ωB97M-V//r2SCAN+rVV10 run on amorphous SiO₂ with 4.1×10¹⁴ OH/cm², reaction RuCpEt(CO)2 → Ru(C5H5)Et(CO)* + CO (RuCpEt(CO)2 = dicarbonyl(cyclopentadienyl)(ethyl)ruthenium), surface cell area 1.45 nm² (remark: r2SCAN+rVV10 missed its lab check on barriers; one patch of a glass that a learned potential made; the slab has a lower form) finished: activation barrier (from the adsorbed state) = 2.14 eV, transition-state energy (relative to the separated reactants) = 1.11 eV
HSE06-D3(BJ)//r2SCAN+rVV10 run on (2×1) Si(100) with F on every dimer atom, one each, etch step (*Ge)SiF3 + HF(g) → *GeH + SiF4(g) (HF breaking the last Si-Ge back bond; once the site has reacted with 2 F2; Ge in place of two of the site's Si neighbours), 1.18 nm² supercell (remark: r2SCAN+rVV10 missed its lab check on barriers; a barrierless path may exist; a higher saddle may lie on the way; a lower path may exist; other bonds change too; the saddle covers only a later part of the step) finished: activation barrier (from the start of the path) = 1.35 eV, transition-state energy (relative to the separated reactants) = 0.56 eV
HSE06-D3(BJ)//r2SCAN+rVV10 run on Si₃N₄(0001) (β phase) covered by NH₂ at 6.0 per nm² and NH at 6.0 per nm², etch step (*N)2SiF2 + CH2F2(g) → (*N)SiF3 + *N(CH2F) (CH2F2 breaking the Si-N back bond; once the site has reacted with 1 HF; the site also has a dative bond to *NH2), 1.50 nm² supercell (remark: r2SCAN+rVV10 missed its lab check on barriers) finished: activation barrier (from the adsorbed state) = 3.17 eV, transition-state energy (relative to the separated reactants) = 2.82 eV, reverse barrier = 2.77 eV